crystal  symmetry  case  theory  remark  result
2H-aluminium nitride  -  Ca replacing Al neighboring Ga replacing Al, charge +1, spin 1, about C1 symmetry, nucleus: Ca with 5 N at 2.16 to 2.86 Å, part of the defect, 2.22 Å from the atom with the most spin  PBEsol on HSE06 geometries  the sign means little, as η is near 1  calcium-43 NQCC -2.62 MHz
wurtzite GaN  P63mc  Ca on Ga's site next to Mn on Ga's site, charge -1, spin 2, about Cs symmetry, nucleus: Ca with 4 N at 2.22 to 2.26 Å, part of the defect, 3.15 Å from the atom with the most spin  hybrid DFT (HSE06)  -  calcium-43 NQCC -0.84 MHz; η 0.07; N↑ − N↓ in the atom's Voronoi cell 0.002 electrons; integrated d spin density inside the atomic PAW sphere 0.002 electrons